Computed values

We ran SevenNet-0 (machine-learned potential) on tetragonal Ca2PdHgO4 in P4/mmm and found that its cell volume per atom is 17.9 Å³/atom. We ran PBE0 on cubic Be4Te3Se in P-43m and found that its theoretical band gap E_g is 3.40 eV.